## C2H6/NiAl(110) adsorption system with a bare substrate, coverage 1.08 per nm², intact
r2SCAN+rVV10 results
shortest nonbonded distance from adsorbate H to surface Ni: 2.84 Å
largest change in C-H bond length on adsorption: 0.004 Å
largest change in C-C bond length on adsorption: -0.001 Å

## CH4 on the bare (010) surface of orthorhombic NiSi (Pnma, b the shortest lattice parameter), coverage 0.89 per nm², intact
r2SCAN+rVV10 results
remark: the thin slab distorts; the surface is metastable, as it has a lower form
shortest nonbonded distance from adsorbate H to surface Ni: 2.31 Å
largest change in C-H bond length on adsorption: 0.009 Å